Crystal; Space group; System; Theory; Remark; Calculated energy gap [eV]
Cd5STe4; #119; -; HSE06; -; 1.45
Pd2Ni; #139; uniaxial [001] strain of +3%; BLYP; -; 0.00
CoCuAg8; #65; -; PBEsol; not the ground state; 0.00
MgZn3Se2Te2; P3m1; -; GW (G0W0 from r²SCAN); -; 2.02
Sr2CN2F2; #164; -; HSE06; -; 5.02
BiGaSeO6; #149; -; RS-DDH; -; 3.34
BiInF4; #15; -; HSE06; -; 3.28
TiAuIn; #216; -; evGW0@r²SCAN; -; 0.55